First-principles data

Compound  Symmetry  System  Functional  Computed band gap [eV]
BaC2  R-3m  -  HSE06@PBE  2.6
In3GaSe3S  No. 156  +0.5% biaxial strain parallel to (0001)  HSE06  1.1